At the r²SCAN+D3(BJ) level, Ba₃PbO₄ (space group P4mm) (remark: doubtful: the cell and its end members may not have kept one structure) shows an energy of mixing from PbO and BaO in the P4/nmm structure of 2.283 meV/atom.